{"formula": "tetragonal Ni₆AlAs", "sg": "P4/mmm", "xc": "r2SCAN", "electrons per atom (filled shells, As 4p)": 3.6, "band centre from the Fermi level (filled shells, As 4p) [eV]": -5.83}
{"formula": "monoclinic BaBiAlO₄", "sg": "P2₁/m", "xc": "r2SCAN", "electrons per atom (filled shells, Ba 5p)": 5.9, "band centre from the valence band top (filled shells, Ba 5p) [eV]": -10.59, "electrons per atom (filled shells, Bi 6s)": 1.6, "band centre from the valence band top (filled shells, Bi 6s) [eV]": -8.18, "electrons per atom (filled shells, Bi 6p)": 1.5, "band centre from the valence band top (filled shells, Bi 6p) [eV]": -3.12}